DFT results

Calculations on a B-on-N antisite defect (B(N)) in h-BN (at the measured lattice, charge +1, spin 1/2, about C1 symmetry, nucleus: B with 2 N at 1.41 to 1.44 Å and 1 B at 1.71 Å, 1.71 Å from the atom with the most spin) with DFT-HSE06 (remark: the state is in doubt; in a test radical the isotropic part was over 25% off the all-electron value) yield a principal ¹¹B hyperfine value (smallest in size) of 64.7 MHz, a principal ¹¹B hyperfine value (middle in size) of 65.5 MHz, a principal ¹¹B hyperfine value (largest in size) of 104 MHz and a core-polarization part of the isotropic ¹¹B hyperfine coupling of -12.7 MHz.